Calculated properties

crystal, symmetry, case, method, remark, result
MgZn2Se2S, "Cm, No. 8", -, hybrid DFT (HSE06), -, median photon energy of the optical transitions 7.074 eV
Rb2OsF2Cl4, "C2/m, No. 12", -, r2SCAN+D3(BJ)-ATM, -, highest spin moment of any atom 1.134 μB
BaPtPdAl2, Cmme, -, hybrid DFT (HSE06), -, density of electronic states g(E) within roughly 0.4 eV on either side of the Fermi level 0.484 states/eV per atom
SnGe5Si8, "Imm2, No. 44", "As_Ge defect (site 3 of 5), site fraction 1/10", DFT (PBEsol), doubtful, ΔE_sub 0.5 eV
YAgS2, "C2, No. 5", -, PET-OMAD-S+D3(BJ) (machine-learned potential), without LO-TO splitting, ω_max(Γ) 312 cm⁻¹
Ta2NbO6, P42/mnm, -, DFT (r2SCAN), -, volume per atom 12 Å^3/atom
Pt4CuGa, "C2/m, No. 12", -, vdW-DF2, doubtful: it includes the strain energy of another functional's geometry, formation energy from the elements -0.1 eV atom⁻¹
SrPb2Te3 (11-20) surface, "P-3m1, No. 164", 6.9 Å thick layer, DFT (PBEsol), -, specific surface energy 0.6 J/m^2